{"compound": "hexagonal molybdenum phosphide", "space_group": "P-6m2, hexagonal", "system": "vacancy-mediated migration of Ir, substitutional on the Mo site, paired with V_Mo", "method": "optB86b-vdW on r2SCAN geometries", "remark": "not checked against measurements; a structure wasn't relaxed in its final electronic state", "solute-vacancy binding energy (positive if they attract) [eV]": 0.30}
{"compound": "tetragonal molybdenum disilicide", "space_group": "I4/mmm, tetragonal", "system": "vacancy-mediated migration of Mg, substitutional on the Si site, paired with V_Si", "method": "PBEsol on r2SCAN geometries", "remark": "not checked against measurements; may not be converged with the cell's size", "solute-vacancy binding energy (positive if they attract) [eV]": -0.14}
{"compound": "orthorhombic molybdenum mononitride", "space_group": "Pnma, orthorhombic", "system": "vacancy-mediated migration of Cd, replacing molybdenum, paired with a molybdenum vacancy, with b < c < a", "method": "RPBE on r2SCAN geometries", "remark": "not checked against measurements; the perfect host can distort, which makes this less sure; a structure wasn't relaxed in its final electronic state", "solute-vacancy binding energy (positive if they attract) [eV]": 0.77}
{"compound": "hexagonal niobium diboride", "space_group": "P6/mmm, hexagonal", "system": "vacancy-mediated migration of Zn, substitutional on the Nb site, paired with V_Nb", "method": "RPBE on r2SCAN geometries", "remark": "not checked against measurements", "solute-vacancy binding energy (positive if they attract) [eV]": 0.05}
{"compound": "hexagonal hafnium diboride", "space_group": "P6/mmm, hexagonal", "system": "vacancy-mediated migration of Si, substitutional on the Hf site, paired with V_Hf", "method": "optB86b-vdW on r2SCAN geometries", "remark": "not checked against measurements; may not be converged with the cell's size", "solute-vacancy binding energy (positive if they attract) [eV]": 0.99}
{"compound": "hexagonal AlCTa2", "space_group": "P6_3/mmc, hexagonal", "system": "vacancy-mediated migration of In, substitutional on the Al site, paired with V_Al", "method": "RPBE on r2SCAN geometries", "remark": "not checked against measurements", "solute-vacancy binding energy (positive if they attract) [eV]": 0.12}
{"compound": "cubic AlSc", "space_group": "Pm-3m, cubic", "system": "vacancy-mediated migration of Os, substitutional on the Al site, paired with V_Al", "method": "optB86b-vdW on r2SCAN geometries", "remark": "not checked against measurements", "solute-vacancy binding energy (positive if they attract) [eV]": 0.15}
{"compound": "cubic hafnium carbide", "space_group": "Fm-3m, cubic", "system": "vacancy-mediated migration of Au, substitutional on the Hf site, paired with V_Hf", "method": "DFT (r2SCAN)", "remark": "not checked against measurements", "solute-vacancy binding energy (positive if they attract) [eV]": 2.87}
{"compound": "RuTi", "space_group": "Pm-3m", "system": "Sc migration by the vacancy mechanism, on Ti's site, paired with a vacancy of Ti", "method": "PBEsol on r2SCAN geometries", "remark": "not checked against measurements", "solute-vacancy binding energy (positive if they attract) [eV]": -0.11}
{"compound": "AuAl2", "space_group": "Fm-3m", "system": "Ca migration by the vacancy mechanism, on Al's site, paired with a vacancy of Al", "method": "PBEsol on r2SCAN geometries", "remark": "not checked against measurements; may not be converged with the cell's size", "solute-vacancy binding energy (positive if they attract) [eV]": 0.73}
{"compound": "cubic rhodium aluminide", "space_group": "Pm-3m, cubic", "system": "vacancy-mediated migration of Sn, substitutional on the Al site, paired with V_Al", "method": "optB86b-vdW on r2SCAN geometries", "remark": "not checked against measurements", "solute-vacancy binding energy (positive if they attract) [eV]": 0.41}
{"compound": "hexagonal palladium silicide", "space_group": "P-62m, hexagonal", "system": "vacancy-mediated migration of Ag, substitutional on the Pd site, paired with V_Pd", "method": "DFT (r2SCAN)", "remark": "not checked against measurements", "solute-vacancy binding energy (positive if they attract) [eV]": 0.02}
{"compound": "hexagonal niobium disilicide", "space_group": "P6_222, hexagonal", "system": "vacancy-mediated migration of Zn, substitutional on the Si site, paired with V_Si", "method": "optB86b-vdW on r2SCAN geometries", "remark": "not checked against measurements", "solute-vacancy binding energy (positive if they attract) [eV]": -0.01}
{"compound": "TiAl3", "space_group": "I4/mmm", "system": "Mo migration by the vacancy mechanism, starting from Mo on Al's site and a vacancy of Al, whose lowest pair has Mo moved to Ti's site", "method": "optB86b-vdW on r2SCAN geometries", "remark": "not checked against measurements; a lower, disordered structure isn't counted; the host rearranges differently round the pair and the lone vacancy", "solute-vacancy binding energy (positive if they attract) [eV]": 0.78}
{"compound": "hexagonal niobium nitride", "space_group": "P-6m2, hexagonal", "system": "vacancy-mediated migration of Cd, substitutional on the N site, paired with V_N", "method": "optB86b-vdW on r2SCAN geometries", "remark": "not checked against measurements; a structure wasn't relaxed in its final electronic state", "solute-vacancy binding energy (positive if they attract) [eV]": 0.73}
{"compound": "cubic AlOs", "space_group": "Pm-3m, cubic", "system": "vacancy-mediated migration of Pd, substitutional on the Al site, paired with V_Al", "method": "RPBE on r2SCAN geometries", "remark": "not checked against measurements; a lower, disordered structure isn't counted; in the lowest pair an atom of Os has filled the Al vacancy and left its own site empty", "solute-vacancy binding energy (positive if they attract) [eV]": 0.46}